the first transition state in the aqueous cleavage of the Ge-Ge bond of Ge(GeH3)(OH)2-GeH3 (a cluster model of germanium) by HF with acetic acid, 3 further explicit waters, etchant at 1 mol/L, its parts already together, associative path; at this point: Ge-F forms and 2 H transfers by B3LYP-D4/C-PCM => Ge-Ge bond distance (bond to the leaving group) 2.441 Å, magnitude of the unstable-mode frequency 588 cm⁻¹, incipient Ge–F bond length 2.889 Å, angle between the forming bond and the leaving-group bond 73 °
second intermediate in the aqueous cleavage of the Ge-Ge bond of GeF3-GeH3 (a cluster model of germanium) by water, 3 further explicit waters, in pure water, associative path; at this point: adduct by B3LYP-D4/C-PCM => Ge-Ge bond distance (bond to the leaving group) 2.448 Å
third transition state in the aqueous cleavage of the Ge-Ge bond of Ge(SiH3)2(OH)-GeH3 (a cluster model of SiGe) by HF2⁻, 3 further explicit waters, etchant at 1 mol/L, direct path with no adduct; at this point: H transfer by B3LYP-D4/C-PCM => Ge-Ge bond distance (bond to the leaving group) 5.008 Å, magnitude of the unstable-mode frequency 857 cm⁻¹
second intermediate in the aqueous cleavage of the Ge-Ge bond of GeH(GeH3)(OH)-GeH3 (a cluster model of germanium) by OH⁻, 3 further explicit waters, etchant at 1 mol/L, associative path; at this point: with the bond broken and a new group on the center by B3LYP-D4/C-PCM => Ge-Ge bond distance (bond to the leaving group) 4.226 Å
first intermediate in the aqueous oxidation of the Ge-Ge bond of GeF3-GeH3 (a cluster model of germanium) by HO2⁻, 3 further explicit waters, etchant at 1 mol/L, multistep oxidation; at this point: adduct by B3LYP-D4/C-PCM => Ge-Ge bond distance (bond to the leaving group) 2.438 Å, interatomic distance between Ge and O in the new bond 1.853 Å, angle between the newly formed bond and the leaving-group bond 128 °
second intermediate in the aqueous cleavage of the Ge-Ge bond of Ge(GeH3)(OH)2-GeH3 (a cluster model of germanium) by H2F3⁻, 3 further explicit waters, etchant at 1 mol/L, associative path; at this point: with the bond broken and a new group on the center by B3LYP-D4/C-PCM => Ge-Ge bond distance (bond to the leaving group) 4.078 Å, interatomic distance between Ge and F in the new bond 1.789 Å, angle between the newly formed bond and the leaving-group bond 148 °
transition state in the aqueous cleavage of the Ge-Ge bond of GeH(GeH3)2-GeH3 (a cluster model of germanium) by HF2⁻, 3 further explicit waters, etchant at 1 mol/L, direct path with no adduct; at this point: Ge-F forms, Ge-Ge breaks and H transfer by B3LYP-D4/C-PCM => Ge-Ge bond distance (bond to the leaving group) 3.150 Å, magnitude of the unstable-mode frequency 50 cm⁻¹, incipient Ge–F bond length 1.926 Å, angle between the forming bond and the leaving-group bond 178 °
transition state in the aqueous cleavage of the Ge-Ge bond of GeH(GeH3)(OH)-GeH3 (a cluster model of germanium) by HF, 3 further explicit waters, etchant at 1 mol/L, direct path with no adduct; at this point: Ge-F forms, Ge-Ge breaks and 2 H transfers by B3LYP-D4/C-PCM => Ge-Ge bond distance (bond to the leaving group) 3.851 Å, magnitude of the unstable-mode frequency 656 cm⁻¹, incipient Ge–F bond length 1.821 Å, angle between the forming bond and the leaving-group bond 175 °
second transition state in the aqueous cleavage of the Ge-Ge bond of GeH(SiH3)2-GeH3 (a cluster model of SiGe) by F⁻, 3 further explicit waters, etchant at 1 mol/L, direct path with no adduct; at this point: H transfer by B3LYP-D4/C-PCM => Ge-Ge bond distance (bond to the leaving group) 4.273 Å, magnitude of the unstable-mode frequency 1358 cm⁻¹
first transition state in the aqueous cleavage of the Ge-Ge bond of GeH2F-GeH3 (a cluster model of germanium) by HF, 3 further explicit waters, etchant at 1 mol/L, associative path; at this point: Ge-F forms and 2 H transfers by B3LYP-D4/C-PCM => Ge-Ge bond distance (bond to the leaving group) 2.434 Å, magnitude of the unstable-mode frequency 501 cm⁻¹, incipient Ge–F bond length 2.068 Å, angle between the forming bond and the leaving-group bond 88 °
first transition state in the aqueous cleavage of the Ge-Ge bond of GeH(GeH3)(OH)-GeH3 (a cluster model of germanium) by water, 3 further explicit waters, in pure water, direct path with no adduct; at this point: Ge-O forms and Ge-Ge breaks by B3LYP-D4/C-PCM => Ge-Ge bond distance (bond to the leaving group) 3.796 Å, magnitude of the unstable-mode frequency 41 cm⁻¹, incipient Ge–O bond length 1.898 Å, angle between the forming bond and the leaving-group bond 158 °
third transition state in the aqueous cleavage of the Ge-Ge bond of Ge(GeH3)(OH)2-GeH3 (a cluster model of germanium) by water (helped by F⁻), 3 further explicit waters, etchant at 1 mol/L, direct path with no adduct; at this point: H transfer by B3LYP-D4/C-PCM => Ge-Ge bond distance (bond to the leaving group) 4.226 Å, magnitude of the unstable-mode frequency 801 cm⁻¹
transition state in the aqueous cleavage of the Ge-Ge bond of GeH2(GeH3)-GeH3 (a cluster model of germanium) by HF with acetic acid, 3 further explicit waters, etchant at 1 mol/L, its parts already together, direct path with no adduct; at this point: Ge-F forms, Ge-Ge breaks and 2 H transfers by B3LYP-D4/C-PCM => Ge-Ge bond distance (bond to the leaving group) 3.472 Å, magnitude of the unstable-mode frequency 518 cm⁻¹, incipient Ge–F bond length 1.856 Å, angle between the forming bond and the leaving-group bond 165 °
the first intermediate in the aqueous cleavage of the Ge-Ge bond of GeH(OH)2-GeH3 (a cluster model of germanium) by OH⁻, 3 further explicit waters, etchant at 1 mol/L, associative path; at this point: adduct by B3LYP-D4/C-PCM => Ge-Ge bond distance (bond to the leaving group) 2.440 Å
the intermediate in the aqueous cleavage of the Ge-Ge bond of Ge(GeH3)F2-GeH3 (a cluster model of germanium) by water, 3 further explicit waters, in pure water, direct path with no adduct; at this point: with the bond broken and a new group on the center by B3LYP-D4/C-PCM => Ge-Ge bond distance (bond to the leaving group) 4.325 Å, interatomic distance between Ge and O in the new bond 1.786 Å, angle between the newly formed bond and the leaving-group bond 56 °
second transition state in the aqueous cleavage of the Ge-Ge bond of Ge(GeH3)2(OH)-GeH3 (a cluster model of germanium) by water, 3 further explicit waters, in pure water, direct path with no adduct; at this point: H transfer by B3LYP-D4/C-PCM => Ge-Ge bond distance (bond to the leaving group) 4.228 Å, magnitude of the unstable-mode frequency 664 cm⁻¹
second intermediate in the aqueous cleavage of the Ge-Ge bond of GeH2(OH)-GeH3 (a cluster model of germanium) by OH⁻, 3 further explicit waters, etchant at 1 mol/L, associative path; at this point: with the bond broken and a new group on the center by B3LYP-D4/C-PCM => Ge-Ge bond distance (bond to the leaving group) 4.225 Å
third transition state in the aqueous cleavage of the Ge-Ge bond of GeH(GeH3)F-GeH3 (a cluster model of germanium) by HF, 3 further explicit waters, etchant at 1 mol/L, associative path; at this point: 2 H transfers by B3LYP-D4/C-PCM => Ge-Ge bond distance (bond to the leaving group) 5.636 Å, magnitude of the unstable-mode frequency 548 cm⁻¹
first transition state in the aqueous cleavage of the Ge-Ge bond of GeH(GeH3)F-GeH3 (a cluster model of germanium) by HF, 3 further explicit waters, etchant at 1 mol/L, associative path; at this point: Ge-F forms and 2 H transfers by B3LYP-D4/C-PCM => Ge-Ge bond distance (bond to the leaving group) 2.435 Å, magnitude of the unstable-mode frequency 366 cm⁻¹, incipient Ge–F bond length 2.330 Å, angle between the forming bond and the leaving-group bond 82 °
transition state in the aqueous oxidation of the Ge-Ge bond of GeH2(OH)-GeH3 (a cluster model of germanium) by HO2⁻, 3 further explicit waters, etchant at 1 mol/L, one-step oxidation; at this point: 2 Ge-O bonds form, Ge-Ge breaks, O-O breaks and H transfer by B3LYP-D4/C-PCM => Ge-Ge bond distance (bond to the leaving group) 2.634 Å, magnitude of the unstable-mode frequency 489 cm⁻¹, incipient Ge–O bond length 1.900 Å, angle between the forming bond and the leaving-group bond 66 °
transition state in the aqueous cleavage of the Ge-Ge bond of GeH(GeH3)(SiH3)-GeH3 (a cluster model of SiGe) by HF, 3 further explicit waters, etchant at 1 mol/L, direct path with no adduct; at this point: Ge-F forms, Ge-Ge breaks and 4 H transfers by B3LYP-D4/C-PCM => Ge-Ge bond distance (bond to the leaving group) 3.529 Å, magnitude of the unstable-mode frequency 261 cm⁻¹, incipient Ge–F bond length 1.868 Å, angle between the forming bond and the leaving-group bond 176 °
the first transition state in the aqueous cleavage of the Ge-Ge bond of Ge(GeH3)(OH)2-GeH3 (a cluster model of germanium) by HF, 3 further explicit waters, etchant at 1 mol/L, associative path; at this point: Ge-F forms and 2 H transfers by B3LYP-D4/C-PCM => Ge-Ge bond distance (bond to the leaving group) 2.438 Å, magnitude of the unstable-mode frequency 576 cm⁻¹, incipient Ge–F bond length 2.579 Å, angle between the forming bond and the leaving-group bond 76 °
the second transition state in the aqueous cleavage of the Ge-Ge bond of Ge(OH)3-GeH3 (a cluster model of germanium) by HF2⁻, 3 further explicit waters, etchant at 1 mol/L, associative path; at this point: Ge-Ge breaks by B3LYP-D4/C-PCM => Ge-Ge bond distance (bond to the leaving group) 3.455 Å, magnitude of the unstable-mode frequency 86 cm⁻¹
second transition state in the aqueous cleavage of the Ge-Ge bond of GeF3-GeH3 (a cluster model of germanium) by HF2⁻, 3 further explicit waters, etchant at 1 mol/L, associative path; at this point: Ge-F forms and H transfer by B3LYP-D4/C-PCM => Ge-Ge bond distance (bond to the leaving group) 2.438 Å, magnitude of the unstable-mode frequency 142 cm⁻¹, incipient Ge–F bond length 2.438 Å, angle between the forming bond and the leaving-group bond 78 °